Calculations on the Mo/W5Si3/Mo sandwich with bcc (110) leads and ~10 Å of melt-quenched W5Si3 (3-sample average of small cells, stacking order bottom to top, parallel close-packed rows) with DFT-r2SCAN (remark: this method missed its lab check; a learned potential made the glass; the film is partly ordered; it has moments that may be an artifact) yield a W_sep (rigid) at the weakest rigid cut of 5.01 J/m2 and a relaxed separation work at the cut weakest under rigid separation of 4.11 J/m2.

Calculations on the reaction Si-O + HF → Si-F + H-O of one molecule with one Si-O bond in SiO2 (amorphous, ordinary density, from bond switching) (attack at the Si of one SiO4 unit, 1.61 Å bond taken as typical, leaving O shared by 2 Si with a bridging angle of 141°) with r2SCAN on r2SCAN+rVV10 geometries (remark: not checked against measurements; the glass is a bond-switching model) yield an energy of the pre-reaction complex relative to the gas-phase molecule and the bare glass of -0.20 eV.

Calculations on the reaction SiF2I(a) → SiF2(a) + I(a) on IrSi(011), Si termination, b < a < c axis convention with harmonic transition-state theory on r2SCAN+rVV10//rev-vdW-DF2 (remark: the same calculation in rev-vdW-DF2 missed its lab check on barriers) yield a log10 of the forward rate constant in s⁻¹ at 200 °C of 12.0, a log10 of the forward rate constant in s⁻¹ at 300 °C of 12.0, a log10 of the forward rate constant in s⁻¹ at 400 °C of 12.1 and a log10 of the reverse reaction rate per site in s⁻¹ at unit coverages and 300 °C of 6.5.

Calculations on gaseous AlMe(OSiMe3)⁺ (singlet, rearranged, cation of: methyl(trimethylsiloxo)aluminium) with ωB97X-D3(BJ) yield an energy of zero-point vibrations of 4.145 eV.

With r2SCAN-D4/SMD//B3LYP-D4, we obtain for the aqueous cleavage of the Si-N bond of Si(OH)3-N(SiH3)2 (a cluster model of silicon nitride) by H2PO4⁻ (3 further explicit waters, etchant at 1 mol/L, an alternative to the lowest path found, associative path) (remark: this method missed its lab check; ωB97M-V's Si-N barriers are far below those from measured etch rates) a largest free energy barrier at 25 °C measured from the reactants or any preceding minimum of 62.1 kJ/mol.

Calculations on ytterbium-doped tetragonal ZrO2 (space group P42/nmc) with Yb on 6.25% of its cation sites and compensating vacancies on 1.56% of its O sites (fully relaxed Zr30Yb2O63 supercell, one special quasi-random structure) with r2SCAN+rVV10 yield an ECN(Yb) of 7.6, an average bond distance of Yb to its bonded neighbors of 2.292 Å, an ECN(Zr) of 6.8, an average bond distance of Zr to its bonded neighbors of 2.159 Å, an ECN(O) of 3.5 and an average bond distance of O to its bonded neighbors of 2.166 Å.

With scalar-relativistic r2SCAN, we obtain for an isolated Cu⁰–Cu⁰ atom pair (lowest-lying state found, measured from the free-atom dissociation limit) (remark: not checked against measurements) an interaction potential at an internuclear distance of 2 Å of -2.021 eV.

With r2SCAN+rVV10, we obtain for the reaction SiMe3Cl → C3H8ClSi* + H* (by C-H scission; SiMe3Cl = chlorotrimethylsilane) on clean (0001) facet of Ru (in-plane cell area 1.01 nm²) a Bader net atomic charge of the reacting C at the saddle point of -0.98 e and a Bader net atomic charge of the reacting H at the saddle point of -0.02 e.